PET-OMat-S (machine-learned potential) run on monoclinic Sn₄Ag₃Au in No. 12 (remark: doubtful: it relaxed to a cell whose proportions differ from the given one's by over 8%) finished: heat of formation = 0.0 eV per atom
DFT (PBEsol) run on HfZrSi2S8 in I-4m2 finished: heat of formation = -1.1 eV per atom
DFT (PBEsol) run on orthorhombic Ti₂PbBaO₆ in No. 38 finished: heat of formation = -2.8 eV per atom
PET-OMat-S (machine-learned potential) run on monoclinic GeSn₂N₄ in No. 6 finished: heat of formation = 0.2 eV per atom